Computed values

* intermetallic FePtNi in P3m1, #156: EAM (force field) lowest optical phonon frequency at Γ (imaginary shown as negative) 74.36 cm-1
* GaAl4N5 in C2/m: SevenNet-0 (machine-learned potential) lowest optical phonon frequency at Γ (imaginary shown as negative) 194.6 cm-1